Simulation summary

Crystal & Space group & Method & Bulk modulus B [GPa] \\
\hline
Y₂Cd₃Si₂ & C2/m, monoclinic & r²SCAN & 76 \\
Li₂RaGeSe₄ & I4̄2m, tetragonal & PET-MAD-S 1.6 (machine-learned potential) & 40 \\